Pd1 Ru1 Si1 [P-62m] | PET-OMat-S (machine-learned potential) | shear modulus (Hill average): 53.18 GPa | Young's modulus (Hill average): 146.6 GPa | elastic constant C11: 258.9 GPa | elastic constant C12: 196.9 GPa | elastic constant C13: 172.9 GPa | elastic constant C33: 220.8 GPa
O6 Pb1 Sr2 Ti1 [P4mm] | SevenNet-l3i5 (machine-learned potential) | shear modulus (Hill average): 29.35 GPa | Young's modulus (Hill average): 75.25 GPa | elastic constant C11: 152.5 GPa | elastic constant C12: 75.16 GPa | elastic constant C13: 52.21 GPa | elastic constant C33: 39.86 GPa
Au1 Cu1 In1 Sn1 [P3m1] | MACE-MPA-0 (machine-learned potential) | shear modulus (Hill average): 18.89 GPa | Young's modulus (Hill average): 51.99 GPa | elastic constant C11: 85.70 GPa | elastic constant C12: 64.39 GPa | elastic constant C13: 50.62 GPa | elastic constant C33: 129.5 GPa
Pb3Ge8C [Pm] | PET-OMat-S (machine-learned potential) | shear modulus (Hill average): 14.81 GPa | Young's modulus (Hill average): 40.14 GPa | Poisson's ratio (Hill average): 0.355 | longitudinal speed of sound in a polycrystal: 3.178 km/s | transverse speed of sound in a polycrystal: 1.506 km/s | elastic Debye temperature: 170.9 K
Ge9 Si1 [R3m] | SevenNet-0 (machine-learned potential) | shear modulus (Hill average): 15.90 GPa | Young's modulus (Hill average): 43.07 GPa | elastic constant C11: 71.36 GPa | elastic constant C12: 38.97 GPa | elastic constant C13: 38.52 GPa | elastic constant C33: 69.07 GPa
Ir6Li6Zn2SnGe [Fmm2] | PET-OMat-S (machine-learned potential) | shear modulus (Hill average): 50.82 GPa | Young's modulus (Hill average): 135.2 GPa
B1 Hf2 O1 [R-3m] | MACE-MPA-0 (machine-learned potential) | shear modulus (Hill average): 84.10 GPa | Young's modulus (Hill average): 214.7 GPa | elastic constant C11: 271.2 GPa | elastic constant C12: 110.1 GPa | elastic constant C13: 102.7 GPa | elastic constant C33: 265.8 GPa
Be2 Cl1 In1 N2 [P-6m2] | SevenNet-l3i5+D3(BJ) (machine-learned potential) | shear modulus (Hill average): 75.07 GPa | Young's modulus (Hill average): 199.1 GPa | elastic constant C11: 346.9 GPa | elastic constant C12: 139.2 GPa | elastic constant C13: 77.83 GPa | elastic constant C33: 436.2 GPa